Calculated properties

DFT-PBEsol run on InP (F-43m), ordered alloy with Al on 1 of 8 In sites, neutral In7AlP8 cell of symmetry F-43m, in shear on (111) along [11-2], other stresses relaxed finished: shear stress based on instantaneous area at a shear strain γ of 21% = 3.60 GPa, shear stress based on instantaneous area at a shear strain γ of 24.5% = 3.86 GPa, shear stress based on instantaneous area at a shear strain γ of 28% = 4.04 GPa, shear stress based on instantaneous area at a shear strain γ of 31.5% = 4.12 GPa, shear stress based on instantaneous area at a shear strain γ of 35% = 4.10 GPa, shear stress based on instantaneous area at a shear strain γ of 38.5% = 3.92 GPa